First-principles data

At the rev-vdW-DF2 level, CN adsorbed on the Si-terminated Mo3Si(110) surface precovered with 17.7 Si atoms/nm² (supercell area of 1.35 nm²) (remark: this method missed its lab check on clean surfaces; the surface itself rearranges; the search may have missed a lower arrangement of the layer) shows a formation energy (against CH4(g), NH3(g) and H2(g)) of 2.65 eV and a change in adsorption energy from the clean surface (positive if weaker) of 0.15 eV.
According to rev-vdW-DF2, Ni(dmap) adsorbed on Al/Ni-terminated NiAl(110) precovered with 5.3 Al(CH3) per nm² (0.94 nm² cell, dmap: 1-dimethylamino-2-propoxide) (remark: this method missed its lab check on clean surfaces) has a formation energy (against Ni(s), CH4(g), H2O(g), NH3(g) and H2(g)) of 4.03 eV and a change in adsorption energy from the clean surface (positive if weaker) of 0.59 eV.
At the DD-PBE0 level, amorphous indium zinc oxide (In:Zn = 2:1 in atomic ratio) with interstitial fluorine (site where it relaxes to a fluoride ion in the -1 charge state, F coordinated to two Zn (1.91, 2.22 Å) and one In (2.37 Å), Fermi level at the CBM, referenced to ½F2) (remark: a learned potential made the glass; not checked against measurements; one site in one model; includes a lasting rearrangement of the glass) shows a formation energy (charge -1) of -3.25 eV.
At the r2SCAN+rVV10//rev-vdW-DF2 level, H adsorbed as a single atom on RhAl(110) with Al/Rh termination and 5.9 Al(CH3) units per nm² preadsorbed (supercell area of 1.01 nm²) (remark: the same calculation in rev-vdW-DF2 missed its lab check on clean surfaces) shows a formation energy (against H2(g)) of -0.10 eV and a change in adsorption energy from the clean surface (positive if weaker) of 0.50 eV.
According to RPBE//rev-vdW-DF2, O(ads) on Rh(211) with an existing CH2CHCH2 coverage of 2.8 nm⁻² (supercell area of 1.07 nm²) (remark: the same calculation in rev-vdW-DF2 missed its lab check on clean surfaces; the layer rearranges into a higher form than its reference, and a lower one may exist) has a formation energy (against H2O(g) and H2(g)) of 1.00 eV and a change in adsorption energy from the clean surface (positive if weaker) of 0.62 eV.
According to r2SCAN meta-GGA, H interstitial near the Al2O3–Ge(001) interface (0.5 Å into the amorphous Al2O3 from interface 2, the lower (001) face of Ge against Al2O3, bonded to 1 O at charge +1, bonded to 1 O at charge -1, Fermi level at the VBM of Ge, against H2 molecules) (remark: one site in one model; the H stays a proton, with its electrons on the stack's own atoms; not converged with the cell's size; not checked against measurements) has a formation energy (charge -1) of 0.24 eV.
At the HISS level, a near-interface carbon interstitial in SiO2/4H-SiC(1-100) (5.1 Å into the amorphous SiO2 from interface 2, bonded to 1 O + 1 Si at charge +2, bonded to 1 O + 2 Si at charge -2, Fermi level at the VBM of 4H-SiC, against graphite) (remark: one site in one model; includes a wider rearrangement of the stack; the defect moves or rebonds away from this site; not converged with the cell's size; not checked against measurements) shows a formation energy (charge +2) of 1.31 eV.
According to r2SCAN+rVV10//rev-vdW-DF2, adsorbed Zr(C2H4)F3 on the Al-terminated ZrAl3(110) slab in the D0₂₃ structure (remark: the same calculation in rev-vdW-DF2 missed its lab check) has a formation energy (against Zr(s), CH4(g), HF(g) and H2(g)) of -5.58 eV.
At the rev-vdW-DF2 level, SiH2CH3 adsorption on the Ru/Si-terminated CsCl-type RuSi(110) surface bearing 7.2 Cl per nm² (supercell area of 0.97 nm²) (remark: this method missed its lab check on clean surfaces; the surface itself rearranges) shows a formation energy (against CH4(g), SiH4(g) and H2(g)) of -0.62 eV and a change in adsorption energy from the clean surface (positive if weaker) of 0.55 eV.
At the optB88-vdW//rev-vdW-DF2 level, SiH3SiHSiH3 adsorbed on Si-terminated IrSi(011) (axes b < a < c) precovered with 2.5 CH2CHCH2 per nm² (supercell area of 1.57 nm²) (remark: the same calculation in rev-vdW-DF2 missed its lab check on clean surfaces; the layer rearranges into a higher form than its reference, and a lower one may exist; an adsorbate has partly split) shows a formation energy (against SiH4(g) and H2(g)) of -1.05 eV.
According to HISS, fluorine interstitial close to the amorphous Al2O3/amorphous InGaZn4O7 interface (0.9 Å into the amorphous Al2O3 from interface 1, bonded to 1 Al + 1 Ga + 1 Zn at charge -1, Fermi level at the VBM of amorphous InGaZn4O7, against F2 molecules) (remark: one site in one model; not converged with the cell's size; not checked against measurements) has a formation energy (charge -1) of -0.09 eV.
According to r2SCAN meta-GGA, an O vacancy near the interface of HfO2/SiO2 on Si(110) (1.2 Å into the amorphous SiO2 from interface 1, the upper (110) face of Si against SiO2, at a site bonded to 2 Si, Fermi level at the VBM of Si, against O2 molecules) (remark: one site in one model; not converged with the cell's size; not checked against measurements) has a formation energy (charge +1) of 6.61 eV.